PBEsol run on Al3ZnTi2 (space group Cmmm) finished: resistivity ρ at 300 K = 16.7 uOhm cm
Stillinger-Weber (force field) run on ordered Zn0.5Cd0.5Se (space group Cmmm) finished: highest zone-center phonon frequency of the computed cell = 353.2 cm-1, E_mix (ref. CdSe and ZnSe, both P42/mnm) = 8.385 meV atom⁻¹
r2SCAN run on Zn2CdMg2Te5 (space group Imm2) (remark: without LO-TO splitting) finished: highest optical phonon frequency at Γ = 296 cm-1
r2SCAN-L run on ordered Cd0.5Mg0.5S (space group Pmn21), ε_[001] = +1.2%, uniaxial finished: strain energy = 0.259 meV atom⁻¹, σ_uniaxial (tensile > 0) = 0.361 GPa